InGeSe in R-3m, rhombohedral was studied in optB86b-vdW, where its step in the vacuum level across a free layer equals 0.00 eV.